Simulation summary

| Compound | Functional | Remark | Adsorption free energy in the harmonic approximation at 200 °C and 10 Pa [eV] | Adsorption free energy in the harmonic approximation at 300 °C and 10 Pa [eV] | Adsorption free energy in the harmonic approximation at 400 °C and 10 Pa [eV] |
|---|---|---|---|---|---|
| HCN adsorbed on the (100) facet of NiAl with Al as the terminating layer | optB88-vdW//rev-vdW-DF2 | the same calculation in rev-vdW-DF2 missed its lab check on binding energies | -1.26 | -1.00 | -0.74 |
| Al(N(CH3)2)2Cp adsorbed on Al/Cu-terminated θ-CuAl2(101) | r²SCAN+rVV10//rev-vdW-DF2 | the same calculation in rev-vdW-DF2 missed its lab check on binding energies; the surface itself rearranges | -1.00 | -0.67 | -0.34 |
| SiH3CH3 adsorbed on the (131) surface of C54-phase TiSi2 with mixed Si/Ti termination (lattice parameters a < b < c) | rev-vdW-DF2 | this method missed its lab check on binding energies | 0.01 | 0.26 | 0.50 |
| Al(EtCp)I2 adsorbed on Al-terminated Ni2Al3(10-11) | RPBE//rev-vdW-DF2 | the same calculation in rev-vdW-DF2 missed its lab check on binding energies; an adsorbate's ring lies on the surface, and has nearly left its metal; some starts fell apart, so it may be short-lived | 0.16 | 0.45 | 0.75 |
| N2 on the (100) surface of iridium | RPBE//rev-vdW-DF2 | the same calculation in rev-vdW-DF2 missed its lab check on binding energies | 0.82 | 1.03 | 1.25 |
| (EtCp)Al(N(CH$_3$)$_2$)2 on Al/Ru-terminated RuAl(110) | optB88-vdW//rev-vdW-DF2 | the same calculation in rev-vdW-DF2 missed its lab check on binding energies; an adsorbate's ring lies on the surface, and has nearly left its metal | -2.22 | -1.83 | -1.45 |
| PF3 adsorbed on the (110) facet of Mo5Si3 with Si as the terminating layer | optB88-vdW//rev-vdW-DF2 | the same calculation in rev-vdW-DF2 missed its lab check on binding energies | 0.04 | 0.29 | 0.54 |
| CH3C(CH2)NH2 adsorbed on Pt(111) | rev-vdW-DF2 | this method missed its lab check on binding energies | -0.56 | -0.25 | 0.05 |
| Cu(P(CH3)3)Cp adsorbed on Al/Cu-terminated η2-CuAl(001) (axes b < c < a) | rev-vdW-DF2 | this method missed its lab check on binding energies | -0.49 | -0.21 | 0.08 |
| CH4 adsorbed on Sc/Si-terminated ScSi(010) (axes c < a < b) | rev-vdW-DF2 | this method missed its lab check on binding energies | 0.64 | 0.82 | 0.99 |
| Mo(PF3)6 adsorbate on a Mo/Si-terminated (110) slab of tetragonal MoSi2 | optB88-vdW//rev-vdW-DF2 | the same calculation in rev-vdW-DF2 missed its lab check on binding energies | 0.60 | 0.87 | 1.15 |
| SiF3CH3 adsorbed at the Si-terminated ZrSi2(021) surface, indexed with c < a < b | r²SCAN+rVV10//rev-vdW-DF2 | the same calculation in rev-vdW-DF2 missed its lab check on binding energies | 0.81 | 1.03 | 1.25 |
| CH3C(CH2)CH3 on the (111) surface of nickel | r²SCAN+rVV10//rev-vdW-DF2 | the same calculation in rev-vdW-DF2 missed its lab check on binding energies | -0.06 | 0.21 | 0.47 |
| SiCl3CH3 on the Co/Si-terminated (110) surface of CoSi2 | optB88-vdW//rev-vdW-DF2 | the same calculation in rev-vdW-DF2 missed its lab check on binding energies | 0.63 | 0.87 | 1.10 |